{"formula": "wurtzite GaN doped with 16.7% B on the cation sites", "case": "(0001) film, biaxial strain ε = 0%, one quasi-random cation arrangement in a Ga40B8N48 cell", "xc": "r2SCAN+rVV10", "(Z*_11 + Z*_22)/2 of Ga, mean, with axis 3 along c [e]": 2.61, "mean Born dynamical charge of Ga along [0001] or [001] (c axis) [e]": 2.77, "(Z*_11 + Z*_22)/2 of B, mean, with axis 3 along c [e]": 2.40, "mean Born dynamical charge of B along [0001] or [001] (c axis) [e]": 2.42, "(Z*_11 + Z*_22)/2 of N, mean, with axis 3 along c [e]": -2.58, "mean Born dynamical charge of N along [0001] or [001] (c axis) [e]": -2.71}